Simulation summary

Within DFT (r2SCAN), the (116) surface of CaCo2Ge2 (space group I4/mmm) is found to have a surface energy σ of 1.26 J/m2. HfCo3Si2(11-3) (space group No. 12) was studied in PET-MAD, where its E_ads(H2O, molecular) (MLIP energies and geometries) equals -1.10 eV.